Calculated properties

With HSE06 ΔSCF on r2SCAN+rVV10 geometries, we obtain for a surface Al atom (bonded to 5 O, and to O of the adsorbate; 2.0 Å below the adsorbate-free surface's top heavy atom) beside intact adsorbed MeCHO on amorphous Al$_2$O$_3$ bearing 7.2 OH groups per square nanometer (coverage 0.90 per nm²) (remark: one small patch, and a learned potential made the glass; the surface is metastable, as it has a lower form; at best metastable, as a reacted form is lower) an Al 2p3/2 chemical shift referenced to the substrate's own Al 2p3/2 line of 0.69 eV.